Relaxed structures from a DFT study of Bi on As's site at the Ga core of the Lomer edge dislocation in GaAs (F-43m)

They can include metastable forms and reference structures, such as a clean host or a free molecule. Learned potentials proposed many of the starting structures, and made any amorphous part.

The defect in the dipole's cell (As279BiGa280), relaxed in r2SCAN:
560
Lattice="19.9079 -20.1493 -2.0116 19.9108 20.1493 1.9971 0 0 16.0337" pbc="T T T"
Ga 19.95 -18.005 -0.007
As 22.042 -16.564 -0.008
As 18.075 -16.514 -0.007
Ga 20.443 -12.25 -0.007
Ga 24.431 -12.279 -0.01
Ga 16.559 -12.158 0.002
Ga 12.631 -11.981 -0.003
As 26.511 -10.881 -0.01
As 18.535 -10.756 -0.005
As 22.454 -10.81 -0.009
As 10.615 -10.675 -0.004
As 14.653 -10.703 0.011
Ga 8.622 -6.678 -0.002
Ga 12.608 -6.677 -0.004
Ga 16.5 -6.566 -0.006
Ga 20.368 -6.475 -0.008
Ga 24.378 -6.468 -0.01
Ga 28.469 -6.377 -0.011
Ga 32.582 -6.378 -0.012
As 6.723 -5.222 0
As 14.506 -5.222 -0.001
As 18.355 -5.038 -0.007
As 22.318 -5.027 -0.008
As 26.356 -4.975 -0.01
As 34.694 -4.975 -0.012
As 30.525 -4.854 -0.011
Ga 9.393 -1.191 0.025
Ga 11.836 -1.191 0.025
Ga 5.55 -0.82 -0.002
Ga 15.679 -0.819 -0.007
Ga 1.54 -0.743 0
Ga 19.691 -0.742 -0.007
Ga 23.727 -0.699 -0.008
Ga 37.323 -0.699 -0.013
Ga 27.82 -0.622 -0.01
Ga 33.234 -0.62 -0.012
As 10.614 -5.377 0.055
As 19.555 -19.408 1.996
Ga 18.296 -15.103 2
Ga 22.257 -15.14 1.997
As 20.329 -13.673 1.997
As 24.34 -13.727 1.995
As 16.483 -13.53 2.004
Ga 18.53 -9.361 1.998
Ga 22.454 -9.365 1.996
Ga 26.5 -9.392 1.994
Ga 30.525 -9.4 1.993
Ga 10.615 -9.332 2
Ga 14.631 -9.339 2.001
As 8.601 -8.024 2.001
As 12.628 -8.022 1.999
As 16.578 -7.933 1.999
As 20.47 -7.899 1.997
As 24.463 -7.928 1.995
As 28.511 -7.874 1.994
Ga 10.615 -4.026 2.029
Ga 6.847 -3.857 2.002
Ga 14.384 -3.856 2.001
Ga 18.158 -3.625 1.997
Ga 22.129 -3.596 1.996
Ga 26.22 -3.52 1.994
Ga 34.83 -3.52 1.992
Ga 30.526 -3.361 1.993
As 8.794 -2.504 2.005
As 12.436 -2.505 2.005
As 5.12 -2.211 2.003
As 16.11 -2.21 1.998
As 20.047 -2.149 1.996
As 24.057 -2.118 1.995
As 36.992 -2.118 1.99
As 28.223 -2.025 1.994
As 32.828 -2.023 1.992
Ga 8.176 1.933 2.011
Ga 13.055 1.933 2.007
Ga 4.052 2.102 2.004
Ga 17.179 2.102 1.998
Ga 21.19 2.143 1.996
Ga 25.129 2.202 1.996
Ga 35.924 2.207 1.991
Ga 28.794 2.679 1.993
Ga 32.261 2.682 1.992
As 10.615 3.118 2.003
As 6.232 3.482 2.007
As 14.999 3.482 2.004
As 19.098 3.585 1.998
As 23.067 3.632 1.997
As 26.77 3.929 1.994
As 34.283 3.933 1.992
As 30.527 4.277 1.993
Ga 8.6 7.723 2.001
Ga 12.634 7.722 2
Ga 16.71 7.869 1.997
Ga 20.699 7.897 1.997
Ga 24.582 7.988 2.003
Ga 28.51 8.167 1.996
As 10.617 9.246 2
As 14.63 9.268 1.999
As 18.688 9.337 1.998
As 22.607 9.392 1.997
As 26.487 9.444 2.012
Ga 24.641 13.583 1.995
Ga 16.764 13.68 1.999
Ga 20.773 13.672 1.997
As 18.823 15.122 1.998
As 22.785 15.11 1.996
Ga 19.953 -18.009 4.001
As 22.043 -16.565 4
As 18.077 -16.52 4.001
Ga 24.43 -12.279 4.001
Ga 20.44 -12.25 4.001
Ga 16.549 -12.146 4.002
Ga 12.63 -11.98 4.004
As 26.51 -10.881 3.999
As 18.532 -10.754 4.002
As 22.451 -10.809 4.001
As 10.615 -10.675 4.004
As 14.641 -10.685 4.003
Ga 8.627 -6.681 4.006
Ga 12.602 -6.68 4.003
Ga 16.496 -6.563 4.003
Ga 20.366 -6.475 4.001
Ga 24.377 -6.468 3.999
Ga 28.468 -6.377 3.998
Ga 32.583 -6.377 3.997
As 10.614 -5.375 4.004
As 6.729 -5.221 4.005
As 14.501 -5.221 4.003
As 18.353 -5.037 4.001
As 22.317 -5.027 4
As 26.356 -4.975 3.998
As 34.694 -4.975 3.996
As 30.525 -4.854 3.997
Ga 9.397 -1.225 4.005
Ga 11.833 -1.225 4.005
Ga 5.553 -0.817 4.007
Ga 15.677 -0.816 4.002
Ga 1.542 -0.745 4.007
Ga 19.689 -0.744 4.001
Ga 23.726 -0.7 3.999
Ga 37.324 -0.7 3.995
Ga 27.819 -0.623 3.998
Ga 33.234 -0.621 3.996
As 7.747 0.541 4.006
As 13.483 0.541 4.003
As 3.676 0.697 4.008
As 17.554 0.697 4.001
As 21.583 0.741 4
As 25.623 0.814 4
As 35.43 0.817 3.994
As 29.284 1.34 3.997
As 31.771 1.343 3.996
Ga 10.616 4.644 4.005
Ga 6.395 4.926 4.007
Ga 14.837 4.926 4.003
Ga 18.884 5.008 4.002
Ga 22.845 5.043 4.004
Ga 26.68 5.3 3.999
Ga 34.374 5.305 3.997
Ga 30.526 5.574 3.999
As 8.579 6.221 4.005
As 12.653 6.221 4.004
As 16.8 6.421 4.003
As 20.813 6.474 4.002
As 24.659 6.616 4.006
As 28.516 6.832 4
As 32.535 6.834 3.998
Ga 14.642 10.757 4.004
Ga 18.688 10.782 4.003
Ga 22.611 10.787 4
Ga 26.51 10.809 4.002
As 16.678 12.22 4.003
As 20.671 12.249 4.001
As 24.563 12.215 4
As 12.631 12.275 4.004
Ga 22.983 16.523 4
Ga 19.013 16.553 4.002
As 21.095 18 4
As 19.554 -19.407 6.006
Ga 18.297 -15.104 6.002
Ga 22.259 -15.142 6.005
As 20.33 -13.674 6.004
As 24.346 -13.734 6.004
As 16.484 -13.53 6
Ga 18.53 -9.361 6.006
Ga 22.453 -9.364 6.004
Ga 26.5 -9.392 6.003
Ga 30.525 -9.4 6.002
Ga 10.615 -9.333 6.009
Ga 14.631 -9.339 6.005
As 8.601 -8.024 6.01
As 12.628 -8.023 6.008
As 16.578 -7.933 6.006
As 20.47 -7.898 6.005
As 24.463 -7.928 6.003
As 28.511 -7.874 6.002
Ga 10.615 -4.026 5.979
Ga 6.847 -3.857 6.008
Ga 14.384 -3.857 6.006
Ga 18.158 -3.625 6.006
Ga 22.129 -3.596 6.004
Ga 26.22 -3.52 6.003
Ga 34.83 -3.52 6.001
Ga 30.527 -3.36 6.002
As 8.794 -2.505 6.005
As 12.436 -2.506 6.005
As 5.12 -2.211 6.011
As 16.109 -2.21 6.006
As 20.047 -2.149 6.005
As 24.057 -2.118 6.004
As 36.992 -2.118 5.999
As 28.223 -2.025 6.002
As 32.829 -2.022 6.001
Ga 8.176 1.933 6.002
Ga 13.055 1.933 5.999
Ga 4.053 2.101 6.011
Ga 17.179 2.101 6.005
Ga 21.187 2.139 6.004
Ga 25.129 2.2 6.004
Ga 35.924 2.204 5.999
Ga 28.794 2.676 6.002
Ga 32.261 2.679 6.001
As 10.615 3.118 6.006
As 6.232 3.482 6.005
As 14.999 3.482 6.002
As 19.097 3.584 6.006
As 23.065 3.626 6.005
As 26.771 3.926 6.003
As 34.283 3.931 6
As 30.527 4.273 6.002
Ga 8.6 7.723 6.01
Ga 12.634 7.722 6.009
Ga 16.712 7.87 6.009
Ga 20.702 7.897 6.006
Ga 24.593 8 6.004
Ga 28.511 8.168 6.003
As 10.617 9.246 6.01
As 14.631 9.268 6.008
As 18.69 9.338 6.008
As 22.61 9.393 6.004
As 26.5 9.463 6.004
Ga 24.646 13.586 6.004
Ga 16.765 13.681 6.008
Ga 20.775 13.673 6.006
As 18.825 15.122 6.006
As 22.787 15.111 6.005
Ga 19.951 -18.006 8.01
As 22.044 -16.565 8.009
As 18.075 -16.515 8.009
Ga 20.444 -12.251 8.009
Ga 24.432 -12.282 8.008
Ga 16.56 -12.159 8.003
Ga 12.631 -11.981 8.01
As 26.512 -10.882 8.007
As 18.536 -10.756 8.009
As 22.455 -10.811 8.007
As 10.615 -10.675 8.013
As 14.653 -10.704 7.994
Ga 8.621 -6.678 8.014
Ga 12.608 -6.677 8.011
Ga 16.5 -6.566 8.012
Ga 20.368 -6.475 8.009
Ga 24.378 -6.468 8.008
Ga 28.469 -6.377 8.007
Ga 32.582 -6.377 8.006
As 10.614 -5.377 7.954
As 6.723 -5.223 8.01
As 14.506 -5.222 8.008
As 18.355 -5.037 8.01
As 22.318 -5.027 8.008
As 26.356 -4.975 8.007
As 34.693 -4.975 8.005
As 30.525 -4.854 8.006
Ga 9.394 -1.191 7.985
Ga 11.836 -1.191 7.985
Ga 5.551 -0.82 8.016
Ga 15.679 -0.819 8.011
Ga 1.54 -0.744 8.017
Ga 19.69 -0.743 8.01
Ga 23.727 -0.699 8.008
Ga 37.323 -0.699 8.003
Ga 27.819 -0.623 8.007
Ga 33.234 -0.62 8.005
As 7.735 0.558 8.002
As 13.494 0.559 7.998
As 3.675 0.696 8.016
As 17.555 0.697 8.009
As 21.584 0.742 8.009
As 25.623 0.814 8.009
As 35.43 0.817 8.003
As 29.284 1.341 8.007
As 31.771 1.344 8.006
Ga 10.616 4.638 8.012
Ga 6.401 4.914 8.015
Ga 14.831 4.914 8.012
Ga 18.882 5.007 8.01
Ga 22.845 5.042 8.006
Ga 26.68 5.3 8.006
Ga 34.374 5.304 8.004
Ga 30.526 5.574 8.005
As 8.581 6.217 8.014
As 12.651 6.217 8.012
As 16.795 6.414 8.011
As 20.812 6.473 8.009
As 24.659 6.615 8.001
As 28.516 6.832 8.005
As 32.535 6.834 8.004
Ga 14.642 10.757 8.013
Ga 18.688 10.783 8.011
Ga 22.611 10.787 8.008
Ga 26.51 10.809 8.006
As 16.678 12.221 8.012
As 20.671 12.249 8.01
As 24.563 12.215 8.007
As 12.631 12.275 8.013
Ga 22.983 16.524 8.01
Ga 19.013 16.553 8.011
As 21.094 18 8.009
Ga 10.616 -3.926 9.843
As 19.555 -19.406 10.014
Ga 18.295 -15.099 10.014
Ga 22.258 -15.141 10.013
As 20.33 -13.673 10.013
As 24.345 -13.735 10.012
As 16.481 -13.523 10.014
Ga 14.652 -9.366 9.994
Ga 18.536 -9.361 10.013
Ga 22.458 -9.367 10.011
Ga 26.502 -9.393 10.011
Ga 30.525 -9.401 10.01
Ga 10.615 -9.333 10.021
As 8.576 -8.058 9.993
As 12.654 -8.057 9.991
As 16.583 -7.936 10.015
As 20.476 -7.9 10.012
As 24.467 -7.928 10.011
As 28.512 -7.874 10.011
Ga 6.85 -3.863 10.012
Ga 14.381 -3.863 10.011
Ga 18.163 -3.625 10.014
Ga 22.132 -3.596 10.013
Ga 26.221 -3.519 10.011
Ga 34.829 -3.52 10.009
Ga 30.526 -3.36 10.01
As 8.765 -2.459 9.984
As 12.465 -2.459 9.983
As 5.12 -2.216 10.02
As 16.11 -2.215 10.015
As 20.05 -2.148 10.013
As 24.059 -2.117 10.012
As 36.99 -2.118 10.007
As 28.224 -2.024 10.011
As 32.828 -2.022 10.009
Ga 8.182 1.915 10.019
Ga 13.049 1.915 10.016
Ga 4.054 2.099 10.021
Ga 17.178 2.099 10.014
Ga 21.189 2.143 10.013
Ga 25.129 2.202 10.013
Ga 35.924 2.206 10.007
Ga 28.794 2.679 10.011
Ga 32.261 2.682 10.01
As 10.615 3.111 10.016
As 6.239 3.471 10.02
As 14.992 3.471 10.017
As 19.096 3.583 10.015
As 23.066 3.632 10.013
As 26.77 3.928 10.011
As 34.283 3.933 10.009
As 30.527 4.277 10.011
Ga 8.6 7.721 10.018
Ga 12.633 7.72 10.017
Ga 16.709 7.866 10.015
Ga 20.699 7.897 10.013
Ga 24.582 7.988 10.004
Ga 28.51 8.167 10.009
As 10.617 9.245 10.017
As 14.63 9.266 10.016
As 18.687 9.336 10.015
As 22.606 9.391 10.011
As 26.487 9.444 9.995
Ga 24.641 13.583 10.013
Ga 16.764 13.68 10.016
Ga 20.773 13.673 10.014
As 18.823 15.122 10.015
As 22.785 15.111 10.014
Ga 19.951 -18.006 12.018
As 22.044 -16.565 12.017
As 18.075 -16.515 12.018
Ga 24.432 -12.281 12.016
Ga 20.442 -12.25 12.017
Ga 16.55 -12.147 12.019
Ga 12.635 -11.978 12.02
As 26.511 -10.882 12.015
As 18.534 -10.754 12.019
As 22.454 -10.811 12.016
As 10.615 -10.677 12.021
As 14.645 -10.683 12.02
Ga 8.481 -6.78 12.023
Ga 12.747 -6.778 12.02
Ga 16.537 -6.561 12.02
Ga 20.388 -6.478 12.017
Ga 24.385 -6.468 12.015
Ga 28.471 -6.377 12.015
Ga 32.58 -6.377 12.014
Bi 10.613 -5.34 12.019
As 6.677 -5.219 12.022
As 14.552 -5.219 12.02
As 18.386 -5.035 12.018
As 22.331 -5.026 12.017
As 26.361 -4.974 12.015
As 34.689 -4.974 12.013
As 30.525 -4.853 12.014
Ga 9.399 -1.246 12.022
Ga 11.83 -1.246 12.022
Ga 5.554 -0.822 12.024
Ga 15.675 -0.821 12.019
Ga 1.541 -0.744 12.025
Ga 19.689 -0.744 12.018
Ga 23.727 -0.699 12.017
Ga 37.323 -0.699 12.012
Ga 27.819 -0.622 12.015
Ga 33.234 -0.62 12.014
As 7.755 0.53 12.024
As 13.475 0.53 12.02
As 3.678 0.694 12.025
As 17.552 0.695 12.018
As 21.584 0.743 12.017
As 25.623 0.815 12.017
As 35.43 0.818 12.011
As 29.284 1.342 12.015
As 31.771 1.345 12.014
Ga 10.616 4.636 12.021
Ga 6.401 4.914 12.023
Ga 14.831 4.913 12.02
Ga 18.883 5.007 12.018
Ga 22.847 5.047 12.018
Ga 26.679 5.303 12.015
Ga 34.374 5.307 12.012
Ga 30.526 5.578 12.015
As 8.581 6.216 12.022
As 12.651 6.216 12.021
As 16.795 6.414 12.019
As 20.812 6.474 12.018
As 24.661 6.623 12.015
As 28.515 6.835 12.015
As 32.536 6.837 12.013
Ga 14.641 10.756 12.02
Ga 18.684 10.781 12.018
Ga 22.606 10.786 12.015
Ga 26.489 10.782 11.995
As 16.675 12.22 12.02
As 20.665 12.248 12.017
As 24.558 12.213 12.016
As 12.63 12.275 12.021
Ga 22.979 16.523 12.018
Ga 19.01 16.553 12.019
As 21.092 18.001 12.017
As 19.553 -19.405 14.023
Ga 18.294 -15.099 14.022
Ga 22.258 -15.141 14.021
As 20.329 -13.673 14.022
As 24.345 -13.734 14.02
As 16.481 -13.523 14.024
Ga 14.652 -9.365 14.045
Ga 18.535 -9.361 14.024
Ga 22.457 -9.366 14.021
Ga 26.501 -9.392 14.019
Ga 30.525 -9.4 14.018
Ga 10.615 -9.333 14.022
As 12.653 -8.057 14.05
As 16.583 -7.936 14.024
As 20.475 -7.9 14.022
As 24.466 -7.928 14.02
As 28.512 -7.874 14.019
Ga 6.85 -3.863 14.032
Ga 14.38 -3.862 14.03
Ga 18.163 -3.625 14.022
Ga 22.132 -3.596 14.021
Ga 26.221 -3.519 14.019
Ga 34.829 -3.519 14.018
Ga 30.526 -3.36 14.019
As 5.12 -2.216 14.028
As 16.11 -2.215 14.023
As 20.05 -2.147 14.023
As 24.059 -2.117 14.021
As 36.99 -2.117 14.016
As 28.224 -2.024 14.02
As 32.828 -2.022 14.018
Ga 8.182 1.915 14.027
Ga 13.049 1.915 14.024
Ga 4.054 2.099 14.029
Ga 17.178 2.099 14.022
Ga 21.189 2.143 14.022
Ga 25.129 2.203 14.021
Ga 35.924 2.207 14.016
Ga 28.794 2.68 14.019
Ga 32.261 2.683 14.018
As 10.615 3.111 14.027
As 6.239 3.472 14.026
As 14.992 3.471 14.023
As 19.096 3.584 14.022
As 23.066 3.632 14.022
As 26.77 3.929 14.019
As 34.283 3.934 14.017
As 30.527 4.278 14.019
Ga 8.6 7.721 14.026
Ga 12.633 7.72 14.025
Ga 16.71 7.867 14.023
Ga 20.701 7.898 14.022
Ga 24.591 7.999 14.02
Ga 28.507 8.17 14.019
As 10.617 9.245 14.026
As 14.63 9.267 14.024
As 18.688 9.336 14.023
As 22.608 9.393 14.021
As 26.495 9.464 14.02
Ga 24.604 13.588 14.021
Ga 16.757 13.68 14.024
Ga 20.753 13.67 14.022
As 18.81 15.123 14.023
As 22.754 15.113 14.022
As 8.576 -8.059 14.053
As 8.766 -2.459 14.06
As 12.464 -2.46 14.06
Ga 10.615 -3.929 14.196
As 7.735 0.559 16.045
As 13.495 0.559 16.041
As 3.675 0.697 16.034
As 17.555 0.697 16.027
As 21.585 0.744 16.026
As 25.623 0.815 16.026
As 35.43 0.819 16.02
As 29.284 1.342 16.023
As 31.771 1.345 16.022
Ga 10.616 4.639 16.03
Ga 6.401 4.915 16.031
Ga 14.831 4.914 16.027
Ga 18.883 5.008 16.026
Ga 22.848 5.047 16.026
Ga 26.679 5.302 16.024
Ga 34.374 5.307 16.022
Ga 30.526 5.578 16.022
As 8.581 6.217 16.031
As 12.652 6.217 16.029
As 16.795 6.415 16.027
As 20.813 6.475 16.026
As 24.661 6.623 16.025
As 28.515 6.835 16.024
As 32.536 6.837 16.022
Ga 14.641 10.756 16.029
Ga 18.685 10.781 16.028
Ga 22.606 10.786 16.026
Ga 26.489 10.782 16.046
As 16.676 12.22 16.028
As 20.666 12.248 16.027
As 24.558 12.213 16.025
As 12.63 12.275 16.029
Ga 22.978 16.524 16.026
Ga 19.01 16.553 16.028
As 21.091 18.002 16.027
